First-principles data

Task: estimate the the study of a defect (r2SCAN, against HSE06's band edges, with one trapped carrier's self-interaction removed) result for N on O's site in TlYW2O8 (C2/c).
Answer: defect formation energy for a midgap Fermi level, minimized over the allowed atomic chemical potentials 1.69 eV

Q: What does r2SCAN, harmonic give for Al₄Fe₃Mn (I4/mmm)?
A: The minimum optical phonon frequency at q = 0 (r2SCAN, imaginary given as negative) is -89 1/cm, the largest vibrational wavenumber at the Brillouin-zone centre (r2SCAN, LO shift omitted) is 400 1/cm, the r2SCAN frequency of the softest cell-doubling mode (imaginary shown as negative) is -42 1/cm, the largest imaginary phonon frequency (r2SCAN, given as negative, 0 if none) is -89 1/cm and the upper limit of the r2SCAN phonon spectrum is 400 1/cm.